Calculations on (CH$_{3}$)$_{3}$CNH/TiN(100) with mixed N/Ti termination with rev-vdW-DF2 yield a closest N(ads)–Ti(surf) contact of 1.96 angstrom, an adsorbate C–C bond length of 1.54 angstrom and a C–N bond length in the adsorbate of 1.47 angstrom.